First-principles data

At the HSEsol level, the (100) surface plane of ScGeTaO6 in P42nm (4.6 Å thick) shows a calculated band gap of 5.35 eV.